Formula; System; Theory; Remark; Result
low-density non-crystalline InGaZnO4 (mass density 4.75 g/cm³); Zn atom (bonded to 4 O at 1.95 to 2.04 Å), pristine, quenched model 2; HSE06 on r²SCAN geometries; "such values missed their lab check; a learned potential made the glass"; C_Q (e²qQ/h) of ⁶⁷Zn -19.9 MHz
a-In–Ga–Zn–O with cation ratio In:Ga:Zn = 5:1:6; "Zn atom (neighbours O at 1.87, 2.01, 2.03 and 2.12 Å; nearest metal Zn at 2.83 Å; 2.14 Å from the defect) at an O vacancy (charge +2; the missing O was bonded to 2 In and 1 Zn; nearest metals Zn at 2.1 Å, In at 2.4 Å, In at 2.4 Å, Zn at 3.0 Å and In at 3.3 Å)"; r2SCAN; "such values missed their lab check; a learned potential made the glass; includes a lasting rearrangement of the glass"; "C_Q (e²qQ/h) of ⁶⁷Zn 33.1 MHz; EFG tensor asymmetry 0.61"
indium zinc oxide (amorphous, 1 In per 3 Zn); Zn atom (bonded to 4 O at 1.90 to 2.20 Å), pristine, quenched model 1; r2SCAN; "such values missed their lab check; a learned potential made the glass"; "C_Q (e²qQ/h) of ⁶⁷Zn 25.2 MHz; EFG tensor asymmetry 0.22"
amorphous In-Ga-Zn oxide (In:Ga:Zn = 2:1:3); Zn atom (bonded to 4 O at 1.97 to 2.05 Å), defect-free, quenched sample 2; r2SCAN; "such values missed their lab check; a learned potential made the glass; the sign means little, as η is near 1"; "C_Q (e²qQ/h) of ⁶⁷Zn -10.9 MHz; EFG tensor asymmetry 0.90"
gallium zinc oxide (amorphous, 1 Ga per 1 Zn); Zn atom (bonded to 4 O at 1.95 to 2.11 Å), pristine, quenched model 2; r²SCAN with semicore states; "such values missed their lab check; a learned potential made the glass"; C_Q (e²qQ/h) of ⁶⁷Zn -23.9 MHz
a-In–Ga–Zn–O with cation ratio In:Ga:Zn = 1:1:4; "Zn atom (bonded to 4 O; 3.82 Å from the defect) at an O vacancy holding two H (charge 0; as two H on metals; the missing O was bonded to 4 Zn; nearest metals Zn at 1.9 Å, Zn at 2.0 Å, Zn at 2.1 Å, Zn at 2.1 Å and Zn at 3.7 Å)"; HSE06 on r²SCAN geometries; "such values missed their lab check; a learned potential made the glass; includes a lasting rearrangement of the glass"; C_Q (e²qQ/h) of ⁶⁷Zn 26.1 MHz
amorphous In-Ga-Zn oxide (In:Ga:Zn = 2:1:1); "Zn atom (bonded to 4 O; 3.78 Å from the defect) at an O vacancy holding one H (charge -1; as H on metal; the missing O was bonded to 2 In and 2 Zn; nearest metals Zn at 1.5 Å, In at 2.1 Å, In at 2.2 Å, Zn at 2.4 Å and In at 3.4 Å)"; r2SCAN; "such values missed their lab check; a learned potential made the glass; it may ionize in a larger cell; metals trap two of the electrons, and in HSE06 such forms are almost never as stable as charge +1"; "C_Q (e²qQ/h) of ⁶⁷Zn -13.5 MHz; EFG tensor asymmetry 0.63"
a-In–Ga–Zn–O with cation ratio In:Ga:Zn = 4:2:3; "Zn atom (bonded to 4 O; 3.29 Å from the defect) at an O vacancy holding two H (charge +2; as one H on metal and a hydroxyl; the missing O was bonded to 3 In and 1 Zn; nearest metals In at 2.0 Å, Zn at 2.1 Å, In at 2.3 Å, In at 2.7 Å and Ga at 3.1 Å)"; LAK on r²SCAN geometries; "such values missed their lab check; a learned potential made the glass"; C_Q (e²qQ/h) of ⁶⁷Zn 12.1 MHz
indium zinc oxide (amorphous, 1 In per 1 Zn); "Zn atom (bonded to 4 O; 2.64 Å from the defect) at interstitial H (charge -1; as H on metal; nearest metals Zn at 1.6 Å, In at 2.1 Å, In at 2.3 Å, Zn at 2.6 Å and Zn at 3.1 Å)"; LAK on r²SCAN geometries; "such values missed their lab check; a learned potential made the glass; usually not the lowest form at this charge; includes a lasting rearrangement of the glass"; C_Q (e²qQ/h) of ⁶⁷Zn 18.3 MHz
a-In–Ga–Zn–O with cation ratio In:Ga:Zn = 1:1:2; "Zn atom (bonded to 4 O; 3.44 Å from the defect) at an O vacancy (charge 0; the missing O was bonded to 2 Ga and 1 Zn; nearest metals Ga at 1.5 Å, Ga at 1.8 Å, Ga at 3.2 Å, Zn at 3.3 Å and Zn at 3.4 Å)"; LAK on r²SCAN geometries; "such values missed their lab check; a learned potential made the glass; includes a lasting rearrangement of the glass"; C_Q (e²qQ/h) of ⁶⁷Zn -18.1 MHz
a-In–Ga–Zn–O with cation ratio In:Ga:Zn = 1:3:2; "Zn atom (bonded to 4 O; 3.08 Å from the defect) at an O vacancy (charge +2; the missing O was bonded to 3 Ga; nearest metals Ga at 1.7 Å, Ga at 1.9 Å, Zn at 3.1 Å, Zn at 3.3 Å and Ga at 3.4 Å)"; r2SCAN; "such values missed their lab check; a learned potential made the glass; includes a lasting rearrangement of the glass"; "C_Q (e²qQ/h) of ⁶⁷Zn 23.9 MHz; EFG tensor asymmetry 0.62"
indium zinc oxide (amorphous, 1 In per 2 Zn); "Zn atom (bonded to 5 O; 2.96 Å from the defect) at interstitial H (charge -1; as a hydroxyl; nearest metals Zn at 2.4 Å, In at 2.4 Å, In at 2.8 Å, Zn at 3.0 Å and In at 3.0 Å)"; r2SCAN; "such values missed their lab check; a learned potential made the glass; it may ionize in a larger cell; metals trap two of the electrons, and in HSE06 such forms are almost never as stable as charge +1"; "C_Q (e²qQ/h) of ⁶⁷Zn 11.7 MHz; EFG tensor asymmetry 0.41"
a-In–Ga–Zn–O with cation ratio In:Ga:Zn = 3:1:1; "Zn atom (bonded to 4 O; 4.00 Å from the defect) at interstitial H (charge -1; as H on metal; nearest metals Zn at 1.7 Å, In at 1.9 Å, Zn at 2.3 Å, In at 2.7 Å and In at 3.3 Å)"; HSE06 on r²SCAN geometries; "such values missed their lab check; a learned potential made the glass; usually not the lowest form at this charge; includes a lasting rearrangement of the glass"; C_Q (e²qQ/h) of ⁶⁷Zn 13.5 MHz
a-In–Ga–Zn–O with cation ratio In:Ga:Zn = 1:3:6; "Zn atom (bonded to 5 O; 3.56 Å from the defect) at an O vacancy holding one H (charge +1; as H on metal; the missing O was bonded to 1 In, 1 Ga and 2 Zn; nearest metals Ga at 1.9 Å, Zn at 2.0 Å, Zn at 2.4 Å, In at 2.8 Å and Zn at 3.6 Å)"; r2SCAN; "such values missed their lab check; a learned potential made the glass"; "C_Q (e²qQ/h) of ⁶⁷Zn -13.8 MHz; EFG tensor asymmetry 0.64"
amorphous Ga-Zn oxide (Ga:Zn = 1:2); "Zn atom (bonded to 4 O; 3.94 Å from the defect) at interstitial H (charge -1; as a hydroxyl; nearest metals Zn at 2.4 Å, Ga at 2.5 Å, Zn at 2.5 Å, Zn at 2.5 Å and Ga at 3.0 Å)"; LAK on r²SCAN geometries; "such values missed their lab check; a learned potential made the glass; metals trap two of the electrons, and in HSE06 such forms are almost never as stable as charge +1; the sign means little, as η is near 1"; C_Q (e²qQ/h) of ⁶⁷Zn -25.1 MHz